{"formula": "aqueous H₂O₂ with HCl oxidizing the Ge-Ge bond of the germanium model cluster GeH₂(OH)-GeH₃", "case": "3 extra explicit H2O, preassociated etchant at 1 mol/L, multistep oxidation", "xc": "ωB97M-V/SMD//B3LYP-D4", "remark": "this method missed its lab check", "electronic energy of the pre-reaction complex with respect to the separated reactants [kJ mol⁻¹]": -41.0, "relative electronic energy of the first intermediate (adduct, separated reactants = 0) [kJ mol⁻¹]": -39.9, "ΔE(TS2, H transfer) relative to separated reactants [kJ mol⁻¹]": -25.7, "electronic energy of the second intermediate (adduct) relative to the isolated reactants [kJ mol⁻¹]": -27.5, "electronic energy of the post-reactive complex measured from the reactants at infinite separation [kJ mol⁻¹]": -432.6}
{"formula": "the aqueous oxidation of the Si-H bond of Si(GeH3)3-H (a cluster model of SiGe) by H2O2 with NH3", "case": "3 further explicit waters, etchant at 1 mol/L, its parts already together, multistep oxidation", "xc": "ωB97M-V/SMD//B3LYP-D4", "remark": "this method missed its lab check", "electronic energy of the pre-reaction complex with respect to the separated reactants [kJ mol⁻¹]": -32.5, "electronic energy of transition state 1 (silicon–oxygen bond formation) referenced to the infinitely separated reactants [kJ mol⁻¹]": 0.8, "electronic energy of INT (adduct) relative to infinitely separated reactants [kJ mol⁻¹]": -12.2, "electronic energy of the post-reactive complex measured from the reactants at infinite separation [kJ mol⁻¹]": -443.8}
{"formula": "aqueous Si-O scission with H₃PO₄ as the etching species (Si(OH)₃-OSi(OH)₃ cluster for SiO₂)", "case": "no further explicit waters, etchant at 1 mol/L, associative path", "xc": "ωB97M-V/SMD//B3LYP-D4", "remark": "this method missed its lab check", "electronic energy of the pre-reaction complex with respect to the separated reactants [kJ mol⁻¹]": -69.6, "relative electronic energy of TS1 (Si–O formation and H transfer, separated reactants set to zero) [kJ mol⁻¹]": 17.4, "electronic energy of INT (adduct) relative to infinitely separated reactants [kJ mol⁻¹]": 4.8, "electronic energy of the post-reactive complex measured from the reactants at infinite separation [kJ mol⁻¹]": -42.5}
{"formula": "the aqueous cleavage of the Zr-O bond of Zr(OH)3-OZr(OH)3 (a cluster model of ZrO2) by HF2⁻ with NH4⁺", "case": "3 further explicit waters, etchant at 1 mol/L, its parts already together, a path on which the metal first binds the new group", "xc": "ωB97M-V/SMD//B3LYP-D4", "remark": "this method missed its lab check; includes the metal's uptake of water; the metal may hold too few waters; forms with a further bridge, which can be much lower, were left out", "electronic energy of the pre-reaction complex with respect to the separated reactants [kJ mol⁻¹]": -155.0, "electronic energy of transition state 1 (zirconium–fluorine bond formation) referenced to the infinitely separated reactants [kJ mol⁻¹]": -145.5, "electronic energy of the second transition state relative to the separated reactants (Zr-F forms and Zr-O breaks) [kJ/mol]": -178.0, "electronic energy of the second reaction intermediate referenced to the free reactants (before bond cleavage, metal bearing a new non-water ligand) [kJ mol⁻¹]": -239.4, "ΔE‡ of TS3 for 2 H transfers, measured from the separated reactants [kJ mol⁻¹]": -199.4}
{"formula": "Si–Sb bond breaking in the Sb-doped Si model cluster SiF₃–SbH₂ by HF₂⁻ in water", "case": "extra explicit waters: 3, etchant: 1 M, mechanism: associative", "xc": "ωB97M-V/SMD//B3LYP-D4", "remark": "this method missed its lab check", "electronic energy of the pre-reaction complex with respect to the separated reactants [kJ mol⁻¹]": -32.2, "electronic energy of transition state 1 (silicon–fluorine bond formation) referenced to the infinitely separated reactants [kJ mol⁻¹]": -33.7, "relative electronic energy of the first intermediate (adduct, separated reactants = 0) [kJ mol⁻¹]": -75.5, "SCF energy of TS2 relative to the separated reactants, Si-F bond making with H transfer [kJ mol⁻¹]": -54.8, "electronic energy of the second intermediate (adduct) relative to the isolated reactants [kJ mol⁻¹]": -84.5, "electronic energy of the third intermediate relative to the separated reactants, with the bond broken and a new group on the center [kJ mol⁻¹]": -78.2}
{"formula": "the aqueous cleavage of the Sn-O bond of Sn(OH)3-OSn(OH)3 (a cluster model of SnO2) by HF2⁻ with NH4⁺", "case": "3 further explicit waters, etchant at 1 mol/L, its parts already together, a path on which the metal first binds the new group", "xc": "ωB97M-V/SMD//B3LYP-D4", "remark": "this method missed its lab check; includes the metal's uptake of water; the metal may hold too few waters; forms with a further bridge, which can be much lower, were left out", "electronic energy of the pre-reaction complex with respect to the separated reactants [kJ mol⁻¹]": -167.6, "relative electronic energy of TS1 (Sn–F formation and H transfer, separated reactants set to zero) [kJ mol⁻¹]": -169.0, "TS2 electronic energy referenced to the free reactants (Sn-F bond-forming step) [kJ mol⁻¹]": -177.3, "ΔE(TS3, Sn–O cleavage) relative to isolated reactants [kJ mol⁻¹]": -186.7}
{"formula": "Sn–O bond cleavage in Sn(OH)₃-OSn(OH)₂CH₃ (tin-oxo photoresist cluster model) by H₃PO₄ in aqueous solution", "case": "pathway with the entering group first bound to the metal, at 1 M etchant with 3 more explicit waters", "xc": "ωB97M-V/SMD//B3LYP-D4", "remark": "this method missed its lab check; includes the metal's uptake of water; the metal may hold too few waters; forms with a further bridge, which can be much lower, were left out", "electronic energy of the pre-reaction complex with respect to the separated reactants [kJ mol⁻¹]": -153.0, "electronic energy of the post-reactive complex measured from the reactants at infinite separation [kJ mol⁻¹]": -168.8}
{"formula": "aqueous Si-N scission with HF as the etching species (SiF₃-NHSi(CH₃)₃ cluster for SiCN)", "case": "extra explicit waters: 3, etchant: 1 M, mechanism: associative", "xc": "ωB97M-V/SMD//B3LYP-D4", "remark": "this method missed its lab check", "electronic energy of the pre-reaction complex with respect to the separated reactants [kJ mol⁻¹]": -20.5, "electronic energy of the first saddle point (Si–F bond making with 2 H transfers) relative to the separated-reactant asymptote [kJ mol⁻¹]": -18.0, "relative electronic energy of the first intermediate (adduct, separated reactants = 0) [kJ mol⁻¹]": -57.9, "ΔE(TS2, H transfer) relative to separated reactants [kJ mol⁻¹]": -56.3, "electronic energy of the second intermediate (adduct) relative to the isolated reactants [kJ mol⁻¹]": -88.5, "relative electronic energy of TS3 (Si–O bond forming, separated reactants = 0) [kJ mol⁻¹]": -83.8}
{"formula": "reaction of the HF₂⁻ anion with GaF₂(H₂O)–NHGa(OH)₂(H₂O) (model compound for GaN) that cleaves the Ga–N linkage in water", "case": "pathway with the entering group first bound to the metal, at 1 M etchant with 3 more explicit waters", "xc": "ωB97M-V/SMD//B3LYP-D4", "remark": "this method missed its lab check; includes the metal's uptake of water; the metal may hold too few waters; forms with a further bridge, which can be much lower, were left out", "electronic energy of the pre-reaction complex with respect to the separated reactants [kJ mol⁻¹]": -81.0, "electronic energy of transition state 1 (gallium–fluorine bond formation) referenced to the infinitely separated reactants [kJ mol⁻¹]": -66.1, "electronic energy ΔE of intermediate 1 (bond unbroken, new ligand other than H₂O on the metal centre) with respect to the free reactants [kJ mol⁻¹]": -119.0, "TS2 electronic energy referenced to the free reactants (Ga-F bond-forming step) [kJ mol⁻¹]": -80.7, "electronic energy of the second reaction intermediate referenced to the free reactants (before bond cleavage, metal bearing a new non-water ligand) [kJ mol⁻¹]": -125.5, "electronic energy of the post-reactive complex measured from the reactants at infinite separation [kJ mol⁻¹]": -127.2}
{"formula": "the aqueous oxidation of the Ge-Si bond of GeH2(SiH3)-SiH3 (a cluster model of SiGe) by H2O2", "case": "1 further explicit water, etchant at 1 mol/L, multistep oxidation", "xc": "ωB97M-V/SMD//B3LYP-D4", "remark": "this method missed its lab check", "electronic energy of the pre-reaction complex with respect to the separated reactants [kJ mol⁻¹]": -17.0, "electronic energy of transition state 1 (silicon–oxygen bond formation) referenced to the infinitely separated reactants [kJ mol⁻¹]": 88.9, "electronic energy of the intermediate relative to separated reactants, bond intact [kJ mol⁻¹]": 81.9, "electronic energy of the second transition state relative to the separated reactants (Ge-O forms, Ge-Si breaks and O-O breaks) [kJ/mol]": 87.7, "electronic energy of the post-reactive complex measured from the reactants at infinite separation [kJ mol⁻¹]": -449.6}
{"formula": "aqueous SiH(GeH₃)₂-OH + F⁻ reaction (Si–O cleavage, SiGe cluster model)", "case": "extra explicit waters: 3, etchant: 1 M, mechanism: associative", "xc": "ωB97M-V/SMD//B3LYP-D4", "remark": "this method missed its lab check", "electronic energy of the pre-reaction complex with respect to the separated reactants [kJ mol⁻¹]": -48.1, "electronic energy of transition state 1 (silicon–fluorine bond formation) referenced to the infinitely separated reactants [kJ mol⁻¹]": -29.2, "electronic energy of INT (adduct) relative to infinitely separated reactants [kJ mol⁻¹]": -45.0, "electronic energy of the second transition state (Si–O bond breaking with 2 hydrogen transfers) with respect to the isolated reactants [kJ mol⁻¹]": 27.8, "electronic energy of the post-reactive complex measured from the reactants at infinite separation [kJ mol⁻¹]": 22.9}
{"formula": "breaking of the Si-C bond of SiF₃-CH=CH₂ by the HF₂⁻ anion in aqueous solution (cluster model of an as-deposited or plasma-exposed low-k film)", "case": "extra explicit waters: 3, etchant: 1 M, mechanism: associative", "xc": "ωB97M-V/SMD//B3LYP-D4", "remark": "this method missed its lab check", "electronic energy of the pre-reaction complex with respect to the separated reactants [kJ mol⁻¹]": -23.3, "relative electronic energy of the first intermediate (adduct, separated reactants = 0) [kJ mol⁻¹]": -73.4, "SCF energy of TS2 relative to the separated reactants, Si-F bond making with H transfer [kJ mol⁻¹]": -46.6, "electronic energy of the second intermediate (adduct) relative to the isolated reactants [kJ mol⁻¹]": -66.1, "relative electronic energy of TS3 (Si–C scission with H transfer, separated reactants = 0) [kJ mol⁻¹]": 13.7, "electronic energy of the post-reactive complex measured from the reactants at infinite separation [kJ mol⁻¹]": -204.8}
{"formula": "NH₂O⁻ attack on SiH₂(GeH₃)–H (molecular model of SiGe) in water with rupture of the Si–H bond", "case": "extra explicit waters: 3, etchant: 1 M, mechanism: associative", "xc": "ωB97M-V/SMD//B3LYP-D4", "remark": "this method missed its lab check", "electronic energy of the pre-reaction complex with respect to the separated reactants [kJ mol⁻¹]": -23.1, "electronic energy of INT (adduct) relative to infinitely separated reactants [kJ mol⁻¹]": -48.7, "relative electronic energy of TS2 (Si–H scission with H transfer, separated reactants = 0) [kJ mol⁻¹]": 22.3, "electronic energy of the post-reactive complex measured from the reactants at infinite separation [kJ mol⁻¹]": -96.2}
{"formula": "hydrolysis of the Si–Ge bond in the SiGe cluster model Si(OH)₃-Ge(GeH₃)₃ by H2O in aqueous solution", "case": "microsolvated by 3 additional waters, in pure water, associative channel", "xc": "ωB97M-V/SMD//B3LYP-D4", "remark": "this method missed its lab check", "electronic energy of the pre-reaction complex with respect to the separated reactants [kJ mol⁻¹]": -54.7, "electronic energy of transition state 1 (silicon–oxygen bond formation) referenced to the infinitely separated reactants [kJ mol⁻¹]": -10.1, "relative electronic energy of the first intermediate (adduct, separated reactants = 0) [kJ mol⁻¹]": -15.1, "second-step (Si–Ge bond scission) transition-state electronic energy relative to the reactants at infinite separation [kJ mol⁻¹]": 22.4, "electronic energy of IM2 (bond cleaved, new group attached to the centre) with respect to the isolated reactants [kJ mol⁻¹]": 0.3, "electronic energy of the third transition state (hydrogen transfer) with respect to the separated reactants [kJ mol⁻¹]": 9.3}
{"formula": "the aqueous cleavage of the Si-O bond of SiF3-OSiH3 (a cluster model of SiO2) by HF", "case": "6 further explicit waters, etchant at 1 mol/L, associative path", "xc": "ωB97M-V/SMD//B3LYP-D4", "remark": "this method missed its lab check", "electronic energy of the pre-reaction complex with respect to the separated reactants [kJ mol⁻¹]": -27.7, "relative electronic energy of the first intermediate (adduct, separated reactants = 0) [kJ mol⁻¹]": -82.9, "TS2 electronic energy referenced to the free reactants (Si-O bond-forming step) [kJ mol⁻¹]": -62.0, "electronic energy of the second intermediate (adduct) relative to the isolated reactants [kJ mol⁻¹]": -86.2, "electronic energy of the third transition state (hydrogen transfer) with respect to the separated reactants [kJ mol⁻¹]": -85.4, "electronic energy of INT3 (adduct) relative to the separated reactants [kJ mol⁻¹]": -89.5}
{"formula": "F⁻-mediated scission of the Si-Si σ bond in Si(OH)₃-Si(OH)₃ in water (cluster model of silicon)", "case": "extra explicit waters: 3, etchant: 1 M, mechanism: associative", "xc": "ωB97M-V/SMD//B3LYP-D4", "remark": "this method missed its lab check", "electronic energy of the pre-reaction complex with respect to the separated reactants [kJ mol⁻¹]": -81.9, "electronic energy of transition state 1 (silicon–fluorine bond formation) referenced to the infinitely separated reactants [kJ mol⁻¹]": -64.6, "relative electronic energy of the first intermediate (adduct, separated reactants = 0) [kJ mol⁻¹]": -70.3, "second-transition-state electronic energy ΔE measured from the isolated reactants (Si–Si bond scission) [kJ mol⁻¹]": -26.5, "electronic energy of IM2 (bond cleaved, new group attached to the centre) with respect to the isolated reactants [kJ mol⁻¹]": -57.7, "electronic energy of the third transition state (hydrogen transfer) with respect to the separated reactants [kJ mol⁻¹]": -41.4}
{"formula": "aqueous cleavage of the Si-O bond of Si(OH)3-OAs(OH)2 (a cluster model of arsenic-doped oxide) by HF with H3PO4", "case": "3 additional explicit water molecules, 1 M preassociated etchant, associative pathway", "xc": "ωB97M-V/SMD//B3LYP-D4", "remark": "this method missed its lab check", "electronic energy of the pre-reaction complex with respect to the separated reactants [kJ mol⁻¹]": -57.8, "relative electronic energy of TS1 (Si–F formation and H transfer, separated reactants set to zero) [kJ mol⁻¹]": -23.0, "relative electronic energy of the first intermediate (adduct, separated reactants = 0) [kJ mol⁻¹]": -50.5, "ΔE(TS2, H transfer) relative to separated reactants [kJ mol⁻¹]": -41.4, "electronic energy of the second intermediate (adduct) relative to the isolated reactants [kJ mol⁻¹]": -50.6, "ΔE(TS3, Si–O cleavage) relative to isolated reactants [kJ mol⁻¹]": -41.2}